First-principles data

r2SCAN meta-GGA gives hexagonal LaCl₃ [No. 194] a ρ of 4.14 g/cc, an E_hull (compound itself excluded from the hull) of 154 meV/atom and a cohesive energy (E_coh) of 4.60 eV atom⁻¹. Measurements on LaCl3 (P63/m) find a density of 3.86 g/cm³ (single crystal) and a cohesive energy of 4.84 eV per atom (heats of formation).
r2SCAN meta-GGA predicts that L21 Ru₂MnGa has a ρ of 10.25 g/cc, an E_hull (compound itself excluded from the hull) of -73 meV/atom, a cohesive energy (E_coh) of 5.00 eV atom⁻¹ and a Fermi-level density of states of 0.43 per eV per atom.
r²SCAN+U+rVV10 fit to orders, Monte Carlo predicts that rhombohedral Hg₃CrO₂F₆ [No. 166] has a Curie temperature from exchange parameters fitted to energies of magnetic configurations of 22 K.
r2SCAN meta-GGA predicts that tetragonal CoOs₃Ir₆ [No. 129] has a largest atomic magnetic moment of 2.01 μB, a μ0M of 0.20 T, an abs(P(EF)) of 10 % and a ferromagnetic stabilization energy relative to the lowest competing magnetic order of 1 meV per magnetic atom.
DFT (PBE) predicts that monoclinic MgBeSc₂O₅ [No. 10] has a calculated energy band gap of 3.39 eV.
r2SCAN meta-GGA predicts that monoclinic MnFeSc₂O₆ [No. 14] has a maximum altermagnetic splitting ΔE_max of 0.36 eV, a mean altermagnetic spin-splitting energy ⟨ΔE⟩ of 0.123 eV and a stabilization energy of the best altermagnetic state over the best non-altermagnetic state of 2.2 meV per magnetic atom.
r²SCAN+rVV10 predicts that CsMnCl2F [R3m] has a largest atomic magnetic moment of 4.36 μB, a μ0M of 0.00 T and a ferromagnetic stabilization energy relative to the lowest competing magnetic order of -51 meV per magnetic atom.
HSE06 hybrid DFT predicts that monoclinic POI₃ [No. 11] has a calculated energy band gap of 2.51 eV.
a study of an altermagnet's splitting in HSE06 (with r²SCAN's k-mesh correction) predicts that orthorhombic NaCuMnTe₂ [No. 43] has a HSE06 mean altermagnetic band splitting of 0.086 eV.
r2SCAN meta-GGA gives rhombohedral CsBaF₃ [No. 161] an average volume per atom of 24.9 Å³/atom.
r²SCAN+rVV10 predicts that orthorhombic Ba₂ScAlTe₄Se [No. 36] has a calculated smallest direct gap of 1.19 eV.
r2SCAN meta-GGA gives monoclinic Hg₃Cd₂O₄ [No. 12] a ΔHf of -0.75 eV atom⁻¹.
r²SCAN+U gives rhombohedral Mn₃TiO₆ [No. 146] an average volume per atom of 10.3 Å³/atom.
r2SCAN meta-GGA predicts that CeRhGe2 [Cmcm] has a calculated energy band gap of 0.00 eV.
r²SCAN+rVV10 predicts that tetragonal MnBe₂P₂ [No. 122] has an elastic shear modulus of 68 GPa and a Young's modulus E of 159 GPa.
DFT (PBE) predicts that orthorhombic CsAgZrSe₃ [No. 63] has a ρ of 5.43 g/cc, an E_hull (compound itself excluded from the hull) of 16 meV/atom and a cohesive energy (E_coh) of 3.95 eV atom⁻¹.